First-principles data

When 4H-SiC (P63mc) doped with tellurium to 1.3×10²¹ cm⁻³ (2.78% of the silicon sites) (ordered neutral k-site dopants, 4 C neighbors, undoped-host lattice (r2SCAN), site sym. m, w/o SOC) is calculated with HSE06 on r2SCAN geometries (remark: not checked against measurements; another form is close in energy, and other methods may prefer it), the ratio of doped to pristine conduction band velocity where E_F would lie with one electron per dopant, corrected for the array's zone folding is 0.89, the retained spectral weight (unfolded conduction band, at the level for 1 electron/dopant) is 78 %, the projection of the conduction band onto Te atoms at the Fermi energy for one electron per dopant atom is 15 % and the host CB weight on the substitution site before doping (at E_F for one electron per dopant) is 1.9 %. We ran r²SCAN on InGaZnO4 in the R3m structure with 25% Al occupancy of the Ga positions (dopant density 3.1×10²¹ cm⁻³) (host crystal with unmixed Ga and Zn layers at its undoped r2SCAN lattice constants, regularly spaced neutral dopants, without spin-orbit effects) (remark: not checked against measurements) and found that its ratio of doped to pristine conduction band velocity where E_F would lie with one electron per dopant, corrected for the array's zone folding is 0.98, its retained spectral weight (unfolded conduction band, at the level for 1 electron/dopant) is 98 %, its projection of the conduction band onto Al atoms at the Fermi energy for one electron per dopant atom is 1.3 % and its host CB weight on the substitution site before doping (at E_F for one electron per dopant) is 4.3 %. We ran r²SCAN on Ge-site-doped SiGe (F-43m) with 7.3×10²⁰ Pb atoms per cm³ (3.12% of that sublattice) (long-range-ordered alloy, regularly spaced neutral dopants, constrained to the pristine r2SCAN cell, no SO coupling) (remark: not checked against measurements) and found that its ratio of doped to pristine conduction band velocity where E_F would lie with one electron per dopant, corrected for the array's zone folding is 1, its retained spectral weight (unfolded conduction band, at the level for 1 electron/dopant) is 96 %, its projection of the conduction band onto Pb atoms at the Fermi energy for one electron per dopant atom is 2.1 % and its host CB weight on the substitution site before doping (at E_F for one electron per dopant) is 1.6 %. We ran HSE06 on r2SCAN geometries on Ge-substituted GaN (P63mc, N-site dopant fraction 6.25%, dopant concentration 2.7×10²¹ cm⁻³) (non-SOC calculation, ordered array of neutral impurities, host at its undoped r2SCAN lattice constants) (remark: not checked against measurements) and found that its band velocity relative to the undoped band's (corrected for the array's band folding, valence band, at the level that one hole per dopant would reach) is 0.96, its Bloch character retained by the unfolded valence band at the energy to which one hole per dopant would empty it is 56 %, its share of the band on Ge (valence band, at the level that one hole per dopant would reach) is 0.2 % and its share of the band on the replaced atom before doping (valence band, at the level that one hole per dopant would reach) is 4.8 %. When the P6₃mc phase of GaN with 2.08% of its nitrogen atoms replaced by oxygen (9.2×10²⁰ cm⁻³) (non-SOC calculation, ordered array of neutral impurities, host at its undoped r2SCAN lattice constants) is calculated with TASK on r2SCAN geometries (remark: not checked against measurements), the v_doped/v_undoped (band velocity at the Fermi surface, supercell folding corrected) is 0.99, the spectral weight of the band crossing E_F after unfolding is 91 %, the O contribution to the band at the Fermi level is 2.8 % and the replaced-atom character of the undoped band at the Fermi surface is 1.3 %. When In-site-doped InP (F-43m) with 6.1×10²⁰ Mg atoms per cm³ (3.12% of that sublattice) (neutral dopants in a periodic supercell, lattice constants fixed at the undoped r2SCAN+rVV10 values, without SOC) is calculated with HSE06 on r2SCAN geometries (remark: not checked against measurements), the v_doped/v_undoped (band velocity at the Fermi surface, supercell folding corrected) is 0.98, the spectral weight of the band crossing E_F after unfolding is 99 %, the Mg contribution to the band at the Fermi level is 0.3 % and the replaced-atom character of the undoped band at the Fermi surface is 0.8 %. We ran HSE06 on r2SCAN geometries on 4H-SiC (P63mc) doped with nitrogen to 1.0×10²¹ cm⁻³ (2.08% of the silicon sites) (neutral dopant in a periodic supercell, hexagonal site with 4 C neighbors, undoped r2SCAN lattice parameters, 3m site symmetry, without SOC) (remark: not checked against measurements; another form is close in energy, and other methods may prefer it) and found that its ratio of doped to pristine conduction band velocity where E_F would lie with one electron per dopant, corrected for the array's zone folding is 0.97, its retained spectral weight (unfolded conduction band, at the level for 1 electron/dopant) is 94 %, its projection of the conduction band onto N atoms at the Fermi energy for one electron per dopant atom is 2.9 % and its host CB weight on the substitution site before doping (at E_F for one electron per dopant) is 1.5 %. We ran HSE06 on r2SCAN geometries on Si-site-doped SiGe (F-43m) with 8.7×10²⁰ Al atoms per cm³ (3.7% of that sublattice) (long-range-ordered alloy, regularly spaced neutral dopants, constrained to the pristine r2SCAN cell, no SO coupling) (remark: not checked against measurements) and found that its v_doped/v_undoped (band velocity at the Fermi surface, supercell folding corrected) is 1, its spectral weight of the band crossing E_F after unfolding is 91 %, its Al contribution to the band at the Fermi level is 3.3 % and its replaced-atom character of the undoped band at the Fermi surface is 1.5 %. When In2O3:F (Ia-3, [F] = 9.5×10²⁰ cm⁻³, 2.08% of O sites) (non-SOC calculation, ordered array of neutral impurities, host at its undoped r2SCAN lattice constants) is calculated with TASK on r2SCAN geometries (remark: not checked against measurements), the v_doped/v_undoped (band velocity at the Fermi surface, supercell folding corrected) is 1, the spectral weight of the band crossing E_F after unfolding is 99 %, the F contribution to the band at the Fermi level is 0.5 % and the replaced-atom character of the undoped band at the Fermi surface is 0.9 %. When 3C-SiC (F-43m) with As on 3.12% of the C sites (1.5×10²¹ cm⁻³) (periodic array of neutral dopants, at the undoped r2SCAN lattice, no spin-orbit coupling) is calculated with LAK on r2SCAN geometries (remark: not checked against measurements), the v_doped/v_undoped (band velocity at the Fermi surface, supercell folding corrected) is 1.02, the spectral weight of the band crossing E_F after unfolding is 82 %, the As contribution to the band at the Fermi level is 3.2 % and the replaced-atom character of the undoped band at the Fermi surface is 0.8 %. When the 3C polytype of SiC (F-43m) in which arsenic substitutes for 1.56% of the silicon atoms (7.6×10²⁰ dopants per cm³) (non-SOC calculation, ordered array of neutral impurities, host at its undoped r2SCAN lattice constants) is calculated with HSE06 on r2SCAN geometries (remark: not checked against measurements), the v_doped/v_undoped (band velocity at the Fermi surface, supercell folding corrected) is 1, the spectral weight of the band crossing E_F after unfolding is 99 %, the As contribution to the band at the Fermi level is 2.3 % and the replaced-atom character of the undoped band at the Fermi surface is 1.1 %. When N-doped 4H-SiC (P6₃mc, 0.781% of C sites substituted, 3.8×10²⁰ cm⁻³) (neutral dopant in a periodic supercell, hexagonal site with 4 Si neighbors, undoped r2SCAN lattice parameters, 3m site symmetry, without SOC) is calculated with TASK on r2SCAN geometries (remark: not checked against measurements; another form is close in energy, and other methods may prefer it), the v_doped/v_undoped (band velocity at the Fermi surface, supercell folding corrected) is 0.96, the spectral weight of the band crossing E_F after unfolding is 91 %, the N contribution to the band at the Fermi level is 1.0 % and the replaced-atom character of the undoped band at the Fermi surface is 0.2 %.